| Crystal | Space group | Case | Functional | Remark | Result |
|---|---|---|---|---|---|
| NaHg₃ | P6₃/mmc, hexagonal | spin-orbit: if heavy | Eliashberg theory (on r2SCAN's linear response, with PBEsol's spin-orbit correction) | - | intrinsic coherence length ξ0 (r²SCAN, SOC-corrected where applicable) 329 nm; product λ⟨ω²⟩ of EPC constant and mean square phonon frequency in r2SCAN, with any SOC correction 23 meV² |
| Pr2ZnSb4 | P-4m2 | - | r2SCAN | 4f moments left out | magnetic moment 0.00 μ_B/atom |